We ran HSE12s on a Mo1 Rh2 Ti3(110) slab (space group P4/mmm, No. 123) (thickness t = 4.4 Å) and found that its E_vac − E_F is 4.27 eV.